Simulation summary

CH<sub>3</sub>OH* → CH<sub>2</sub>OH* + H* on the Si/Ti-terminated C54-TiSi<sub>2</sub>(131) surface (lattice parameters a < b < c) / r²SCAN+rVV10//rev-vdW-DF2 (remark: not checked against measurements) / reaction energy with each species adsorbed separately: 0.37 eV
reaction N<sub>2</sub>H<sub>4</sub>* → 2 NH<sub>2</sub>* on Ir(111) precovered with 1.9 (EtCp) per nm², 1.61 nm² cell / rev-vdW-DF2 (remark: not checked against measurements) / reaction energy with each species adsorbed separately: -0.97 eV